[r²SCAN+rVV10] Bi1 Cs1 Sn1 in P6_3mc: electron band mass = 0.26 m_e
[r²SCAN+rVV10] C22H30O6S2 in P-1: average volume per atom = 8.7 Å³ per atom
[r²SCAN shifted to the HSE06 gap] TlH5P2O8 in C2/c: refractive index at 589 nm in a direction 40° from the a axis = 1.60, refractive index along the b axis at 589 nm = 1.64, RI at 589 nm (28° from the c axis) = 1.65
[DFT-r2SCAN] Ca4Ni in Pm-3m: reflectance (λ = 450 nm) = 63 %, reflectance (λ = 550 nm) = 67 %, reflectance (λ = 633 nm) = 64 %, reflectance (λ = 650 nm) = 66 %
[r²SCAN+U] Am3 Mn2 O14 Sb3 in R-3m: n-type DOS effective mass = 5.6 m_e, conduction-band effective DOS at 300 K = 3.3e+20 cm^-3, ΔE to next CB (same spin) = 0.00 eV, separation between Ec↑ and Ec↓ = 0.33 eV, hole effective mass = 4.3 m_e, hole density-of-states effective mass = 5.3 m_e
[r²SCAN+rVV10] Ag2GeTeS2 in Imm2: principal component of the electric field gradient at the tellurium site = -51.9 ×10²¹ V/m², (Vxx − Vyy)/Vzz at the Te site = 0.46, principal component of the electric field gradient at the sulfur site = 13.5 ×10²¹ V/m², (Vxx − Vyy)/Vzz at the S site = 0.04, magnitude of the S quadrupole coupling constant = 22.6 MHz, frequency of the uppermost S NQR line = 11.3 MHz
[r²SCAN+rVV10] Rb3In2Sb3 in Cmcm: principal component of the electric field gradient at the indium site = 2.96 ×10²¹ V/m², (Vxx − Vyy)/Vzz at the In site = 0.37, magnitude of the In quadrupole coupling constant = 55.3 MHz, frequency of the uppermost In NQR line = 9.11 MHz
[DFT-r2SCAN] Ca2 Ga3 In1 Zn4 in P-4m2: average volume per atom = 19.7 Å³ per atom
[DFT-r2SCAN] Pd2Zn6Al in C2/m: interband part of Im ε(ω) at a photon energy of 0.5 eV = 85, interband part of Im ε(ω) at a photon energy of 0.75 eV = 49, interband part of Im ε(ω) at a photon energy of 1 eV = 35, interband part of Im ε(ω) at a photon energy of 1.25 eV = 26, interband part of Im ε(ω) at a photon energy of 1.5 eV = 24, interband part of Im ε(ω) at a photon energy of 2 eV = 19
[DFT-r2SCAN] In4 O7 Rb2 in P-31m: electron band mass = 0.29 m_e
[DFT-r2SCAN] As5 F1 Y6 in C2/m: (ρλ)_max (worst transport axis) = 29.3 ×10⁻¹⁶ Ω m²
[DFT-r2SCAN] Ba2 O6 Pt1 Ti1 in Fm-3m: compression modulus = 180 GPa
[DFT-r2SCAN] Ca2InTaO6 in C2/m: elastic constant C46 = -0.6 GPa
[r²SCAN+rVV10] As1 K1 Pb1 in P6_3mc: Pugh's ratio B/G = 1.69, P-wave velocity VP = 2.92 km s⁻¹, shear sound velocity = 1.68 km s⁻¹, mean acoustic wave velocity = 1.86 km s⁻¹, Debye temperature (ΘD) = 174 K, minimum lattice thermal conductivity κ_min = 0.34 W/m-K
[DFT-HSE06] Ba3ThSe5S2 in Imm2: calculated energy gap = 2.48 eV
[DFT-r2SCAN] In1 Tm1 in Pm-3m: formation energy from the elements = -0.55 eV atom⁻¹